Computed values

## the Σ3 (111)[1-10] symmetric tilt grain boundary in bcc Mo, pulled along its normal at 0 K with the lateral lattice held, 30-site bicrystal 4.5 Å across at its narrowest with boundaries 14 Å apart, 450 eV cutoff, strain counted from the clean bicrystal's length, tension positive
DFT (r2SCAN) results
normal stress (at 0% strain): -0.2 GPa
normal stress (at 3% strain): 8.7 GPa
normal stress (at 6% strain): 16.4 GPa
normal stress (at 9% strain): 22.6 GPa
normal stress (at 12% strain): 27.7 GPa
normal stress (at 15% strain): 31.9 GPa

## O interstitial at the Σ3 [1-10](111) symmetrical tilt boundary of bcc W, areal density of 1 O per 0.17 nm² of interface, extension normal to the interface at 0 K, in-plane cell vectors frozen, 30-site bicrystal, minimum width 4.5 Å, interfaces 14 Å apart, strain relative to the O-free bicrystal length, tensile stress positive
RPBE results
normal stress (at 0% strain): -4.3 GPa
normal stress (at 3% strain): 7.9 GPa
normal stress (at 6% strain): 16.0 GPa
normal stress (at 7.5% strain): 17.9 GPa
normal stress (at 8.25% strain): 19.0 GPa
normal stress (at 9% strain): 12.8 GPa